DFT-r2SCAN run on KNaMg2Sn4O10F2 [C2/m] finished: mean Sn-site bond distance (CN = 4) = 1.949 angstrom